Computed values

With DFT-PBEsol, we obtain for Na3V6N11 in P4bm (at 5 GPa) an electron effective mass m* of 1.29 m_0.
With DFT-PBEsol, we obtain for a two-dimensional crystal of AgBr a valence band maximum below the vacuum level of 6.32 eV.